A neutral Zn antisite on the Al site in LaPd4ZnAl2 (space group R-3m, No. 166) (32-atom cell, from the pure elements) was studied in vdW-DF-C09 (remark: doubtful: it includes the strain energy of another functional's geometry), where its E_f equals 0.7 eV.
A neutral Sn antisite on the Nb site (site 1 of 2) in Nb4ZnSnC2 (space group P-6m2, No. 187) (32-atom cell, from the pure elements) was studied in DFT (PBEsol), where its E_f equals 4.4 eV.
A neutral S vacancy (site 2 of 4) in Zn2SSe (space group Pm) (32-atom cell, from the pure elements) was studied in r2SCAN+D4 (remark: doubtful: it includes the strain energy of another functional's geometry), where its E_f equals 4.4 eV.
Within r2SCAN+SOC, a neutral vacant Hf site (site 2 of 4) in Hf4NbCN4 (space group R3m, No. 160) (30-atom cell, from the pure elements) (remark: doubtful: it includes the strain energy of another functional's geometry) is found to have an E_f of 3.3 eV.
A neutral H interstitial in HfZrAs2S2 (space group C2) (30-atom cell, from the pure elements) was studied in DFT (PBEsol), where its E_f equals 0.6 eV.
A neutral vacant Al site (site 2 of 3) in Ba2MgGa3Al4 (space group P-4m2, No. 115) (30-atom cell, from the pure elements) was studied in DFT (PBEsol), where its E_f equals 1.1 eV.
Within rev-vdW-DF2, a neutral Cd antisite on the S site in Yb2CdS4 (space group I4_1/amd, No. 141) (28-atom cell, from the pure elements) (remark: doubtful: it includes the strain energy of another functional's geometry) is found to have an E_f of 6.3 eV.
Within HSE06 hybrid DFT, a neutral In antisite on the Al site (site 3 of 3) in In3Al3PSb5 (space group P3m1, No. 156) (36-atom cell, from the pure elements) (remark: doubtful: it includes the strain energy of another functional's geometry) is found to have an E_f of 0.1 eV.
Within r2SCAN+SOC, a neutral Al vacancy in PtZn2Al (space group P63/mmc) (32-atom cell, from the pure elements) (remark: doubtful: it includes the strain energy of another functional's geometry) is found to have an E_f of 1.8 eV.
A neutral vacant P site in UNi2P2 (space group I4/mmm, No. 139) (25-atom cell, from the pure elements) was studied in HSE06 hybrid DFT (remark: doubtful: it includes the strain energy of another functional's geometry), where its E_f equals 2.3 eV.
Within DFT (PBEsol), the neutral Li interstitial in Mg2Ge3O8 (space group P6_3mc, No. 186) (26-atom cell, from the pure elements) is found to have an E_f of -0.6 eV.
The neutral Bi self-interstitial in Ir2BiO6 (space group P-31m, No. 162) (27-atom cell, from the pure elements) was studied in HSE06 hybrid DFT (remark: not the ground state; doubtful: it includes the strain energy of another functional's geometry), where its E_f equals 1.3 eV.
A neutral vacant In site (next to 1 P and 3 Sb) in In2Al4PSb5 (space group P1, No. 1) (24-atom cell, from the pure elements) was studied in r2SCAN meta-GGA (remark: doubtful), where its E_f equals 2.9 eV.
Within BEEF-vdW, the neutral Ba self-interstitial in Ba2Ag3ZnAl4 (space group P-4m2, No. 115) (30-atom cell, from the pure elements) (remark: doubtful: it includes the strain energy of another functional's geometry) is found to have an E_f of 2.7 eV.
Within DFT (PBEsol), a neutral Pd antisite on the Al site in SrPd2Al (space group P6_3/mmc, No. 194) (32-atom cell, from the pure elements) (remark: doubtful) is found to have an E_f of 1.1 eV.
A neutral In antisite on the Y site (site 5 of 5) in ordered Y3In0.75Al0.25 (space group P4/mmm, No. 123) (32-atom cell, from the pure elements) was studied in DFT (PBEsol), where its E_f equals -0.5 eV.
Within MS-PBEl, a neutral Sb-on-Ni antisite (site 2 of 3) in Ca2Ni4InSb3 (space group P-4m2) (30-atom cell, from the pure elements) (remark: doubtful: it includes the strain energy of another functional's geometry) is found to have an E_f of 1.8 eV.
A neutral vacant Zr site in cubic Laves phase ZrCo2 (24-atom cell, Co-rich) was studied in r2SCAN meta-GGA, where its E_f equals 1.3 eV.
A neutral Pd antisite on the Hf site in Hf2Pd9Sn (space group P4/mmm, No. 123) (24-atom cell, from the pure elements) was studied in r2SCAN+SOC (remark: doubtful: it includes the strain energy of another functional's geometry), where its E_f equals 3.5 eV.
A neutral vacant Zr site in Y5Zr3N8 (space group R-3m, No. 166) (32-atom cell, from the pure elements) was studied in r2SCAN+SOC (remark: doubtful: it includes the strain energy of another functional's geometry), where its E_f equals 5.3 eV.
Within PET-OMat-S (machine-learned potential), a neutral Ca vacancy in CaTa2O6 (space group C2/m) (36-atom cell, from the pure elements) is found to have an E_f of 10.8 eV.
Within mBEEF, a neutral Ga antisite on the In site (site 5 of 5) in ordered In0.625Ga0.375Te0.25Se0.75 (space group P3m1, No. 156) (48-atom cell, from the pure elements) (remark: doubtful: it includes the strain energy of another functional's geometry) is found to have an E_f of -0.1 eV.
A neutral vacant N site (next to 1 Al and 3 In) in In4GaAlN6 (space group P3, No. 143) (36-atom cell, from the pure elements) was studied in HSE06 hybrid DFT (remark: doubtful: it includes the strain energy of another functional's geometry), where its E_f equals 2.2 eV.
A neutral vacant Rh site (next to 10 Pt and 2 Rh) in Rh3Pt5 (space group I4/mmm, No. 139) (32-atom cell, Rh-rich) was studied in N12 (remark: doubtful: it includes the strain energy of another functional's geometry), where its E_f equals 1.3 eV.